Simulation summary

a shorted capacitor of polar (Pca21) Hf0.5Zr0.5O2 (001) between Ti-ended TiN(111) electrodes, 8 cation planes thick, ordered alloy, rock-salt TiN strained to fit the film, abrupt single-domain model, polarization counted from cubic fluorite, polarized from bottom to top, with one added O atom between cation planes 2 and 3 from the bottom, one per 79 Å², neutral cell | r2SCAN+rVV10 (remark: not checked against measurements; the film became distorted at an interface) | raw formation energy of an added O atom with respect to O2 at 0 K -3.08 eV | defect-to-bottom-electrode electron transfer (Bader, electrode atoms only) -0.12 | excess Bader electron count due to the defect, summed over the top electrode's own atoms -0.04 | Bader charge of the added O -1.26 e